DFT results

Compound & Symmetry & Functional & Remark & Enthalpy of formation [eV per atom] \\
\hline
CaOS$_{3}$Sr$_{3}$ & Amm2 & MACE-MPA-0+D3(BJ) (machine-learned potential) & - & -2.38 \\
Br$_{6}$CsTlZr & R3 & LDA & - & -1.72 \\
BHf$_{5}$N$_{4}$ & I4/m & PBEsol & - & -1.68 \\
CaCu4In & F-43m & PBEsol & - & -0.18 \\
In$_{2}$Sc$_{3}$Te$_{6}$Tl & C2/m & PET-OMat-S (machine-learned potential) & - & -0.89 \\
AuLaPd$_{4}$ & Cmmm & LDA & doubtful: it includes the strain energy of another functional's geometry & -0.57 \\
Mo$_{2}$N$_{3}$Zr & R32 & SCAN+rVV10 & doubtful: it includes the strain energy of another functional's geometry & -0.88 \\
AlPd$_{2}$SrTi & I-4m2 & r²SCAN & - & -0.57 \\
GaAl4P5 & I-4m2 & LDA & - & -0.56 \\
C$_{2}$K$_{2}$Pt & P-3m1 & rMS-RPBEl & - & -0.08 \\
Bi$_{2}$Co$_{2}$TiV & P-4m2 & PBEsol & - & -0.08 \\
CuPt$_{2}$Sc & I4/mmm & PBEsol & - & -0.86 \\